r2SCAN+rVV10 predicts that amorphous silicon aluminum phosphorus oxide (Si0.49Al0.32P0.19O1.935) (remark: a learned potential made the glass; this method failed its lab check; its conductivities tend to be low) has a thermal conductivity at 300 K from Allen-Feldman theory of 0.885 W/(m·K) and a thermal diffusivity coefficient at 300 K of 0.502 mm²/s.
r2SCAN+rVV10 predicts that amorphous Hf40Si34Al26 oxynitride with 50% N (remark: a learned potential made the glass; this method failed its lab check; its conductivities tend to be low) has a thermal conductivity at 300 K from Allen-Feldman theory of 0.763 W/(m·K) and a thermal diffusivity coefficient at 300 K of 0.332 mm²/s.
r2SCAN+rVV10 predicts that amorphous Si0.296C0.568N0.136:H (19 at.% H, mass density 2.777 g cm⁻³) (remark: a learned potential made the glass; this method failed its lab check; its conductivities tend to be low) has a thermal conductivity at 300 K from Allen-Feldman theory of 1.25 W/(m·K) and a thermal diffusivity coefficient at 300 K of 0.591 mm²/s.
r2SCAN+rVV10 gives amorphous silicon strontium calcium oxide (Si0.59Sr0.33Ca0.08O1.59) (remark: a learned potential made the glass; this method failed its lab check; its conductivities tend to be low) a thermal conductivity at 300 K from Allen-Feldman theory of 0.631 W/(m·K) and a thermal diffusivity coefficient at 300 K of 0.329 mm²/s.